DFT results

[HSE06 on r2SCAN+rVV10 geometries] Be and Hf co-doped wurtzite AlN (4.17% and 4.17% of cation sites, respectively), zero external stress, random alloy modelled by one Al44Be2Hf2N48 SQS (remark: this method missed its lab check): calculated band-gap energy (counting any defect levels) = 5.31 eV
[PBEsol] rutile-type TiO2 with 1 Be on the Ti sublattice and 2 F on the O sublattice per 8-formula-unit cell, lowest-energy configuration found, relaxed to zero stress, space group Cm, parent rutile axes with a ≤ b (remark: not checked against measurements): a-axis lattice constant = 4.595 Å, unit cell parameter b = 4.643 Å, lattice parameter c = 2.922 Å, formula unit volume Vfu = 31.16 Å3, largest departure of a unit-cell angle from 90° = 0.5 °
[PBEsol ΔSCF on r2SCAN+rVV10 geometries] Si0.5Ge0.5(100)-(2×1), with one H on each dimer atom, F atom (bonded to Si of the surface) of reacted XeF2 (split into Xe (with no bond to the surface), F (on Si) and F (on Ge)), coverage 0.82 per nm² (remark: its lab check passed, but had no case like this; one random arrangement of the alloy; other products may be lower): F 1s core-level binding energy (CLBE, from the surface's pre-adsorption vacuum level, aligned to one measured peak) = 690.40 eV
[HSE06 ΔSCF on r2SCAN+rVV10 geometries] AlN(0001) with 75% NH2 and 25% NH3 on the top-layer Al sites, surface N atom (bonded to H, N and Al; accepting 2 H bonds from N, donating an H bond to N; level with the adsorbate-free surface's top heavy atom) beside reacted XeF2 (split into Xe (with no bond to the surface), F (with no bond to the surface) and F (on Al)), adsorbate coverage of 1.00 per nm² (remark: its lab check passed, but had no case like this; the slab has an unscreened polarization field; the slab's own field lowers the top's lines by roughly 0.55 eV against the substrate's; other products may be lower): N 1s core-level binding energy (CLBE, from the surface's pre-adsorption vacuum level, aligned to one measured peak) = 402.10 eV, binding energy offset of the nitrogen 1s photoemission peak from the substrate's own peak = 1.34 eV
[rev-vdW-DF2] HCl adspecies on the Si termination of NiSi2(111) (remark: this method missed its lab check on binding energies): harmonic-oscillator adsorption free energy at 10 Pa, 200 °C = 0.74 eV, harmonic-oscillator adsorption free energy at 10 Pa, 300 °C = 0.92 eV, harmonic-oscillator adsorption free energy at 10 Pa, 400 °C = 1.11 eV
[r2SCAN] B-doped Σ5 (001) twist grain boundary of fcc Rh, with 1.38 solute atoms per square nanometre (remark: this method missed its lab check): strongest-binding-site segregation energy, relative to the most stable site in bulk Rh (negative if bound) = -0.96 eV
[rev-vdW-DF2] reaction CH3C(CH2)CHC(CH3)CH2O* + O* → CH3C(CH)CHC(CH3)CH2O* + OH* on the Ru(0001) surface (remark: this method missed its lab check): E_act vs. separately adsorbed reactants = 1.44 eV
[scalar-relativistic r2SCAN] He + Rb system (two neutral atoms in free space), lowest state found, E_int/Vnn, with Vnn the nuclear repulsion energy (remark: not checked against measurements): interatomic screening function at 0.7 Å separation = 0.0505, interatomic screening function at 0.8 Å separation = 0.0385, interatomic screening function at 0.9 Å separation = 0.0303, interatomic screening function at 1 Å separation = 0.0241, interatomic screening function at 1.1 Å separation = 0.0192, interatomic screening function at 1.2 Å separation = 0.0151
[PBEsol ΔSCF on HSE06 geometries] o-Hf0.5Zr0.5O2(100)/a-SiO2 heterostructure, O atom (bonded to 1 Si at 1.70 Å, 1 Zr at 2.06 Å and 1 Hf at 2.20 Å; 2.2 Å from the defect's centre; 0.1 Å into the amorphous SiO2 from the interface) at an O vacancy (charge -2; 0.3 Å into the orthorhombic Hf0.5Zr0.5O2 from the interface) in a stack (remark: atoms' shifts narrowly missed their lab check; one small model of the interface; the alloy is an ordered stand-in): O 1s core-level shift (CLS) referenced to the same atom in the defect-free cell = -1.17 eV, O 1s core-level shift in the initial-state approximation, with respect to the same atom in the absence of the defect = -0.75 eV, core-hole screening contribution to the O 1s shift with respect to the same atom in the absence of the defect = -0.42 eV
[r2SCAN+rVV10+SOC] substitutional defect Y_W in an unsupported 2H-WS2 sheet one monolayer thick (remark: such values missed their lab check): transition level ε(2-/1-) measured from the VBM = 1.73 eV, transition level ε(2-/1-) measured down from the CBM = -0.02 eV, (-1/-2) charge transition level relative to the vacuum level = -3.99 eV
[HISS] wurtzite GaN, Na on the Ga site, net spin moment: 3 μB for charge +1, 2 μB for charge 0 (remark: the spin is unsure; this method missed its lab check): transition level ε(0/1+) measured from the VBM = 0.82 eV, donor ionization energy (0/1+) = 3.24 eV
[r2SCAN + T-matrix and Boltzmann transport] monoclinic HfO2, vacant Hf lattice site, -4 charge state, excluding phonon scattering by free carriers, isotropic average (remark: this method missed its lab check on dopants that give free carriers; the defect's scattering is probably a little low; the change in the bonds probably reaches beyond the atoms calculated; the host's anharmonic force constants fit less well than usual; a lower structure may have been missed; this charge state may not be the stable one): lattice thermal conductivity at room temperature for a defect concentration of 1 × 10¹⁷ cm⁻³ = 13.0 W/mK, kL (300 K, defect conc. 1e18 cm⁻³) = 12.9 W/mK, phonon thermal conductivity at room temperature and a defect density of 1 × 10¹⁹ cm⁻³ = 12.1 W/mK, phononic thermal conductivity at room temperature with 1 × 10²⁰ defects per cubic centimeter = 8.31 W/mK, kL (300 K, defect conc. 1e21 cm⁻³) = 3.56 W/mK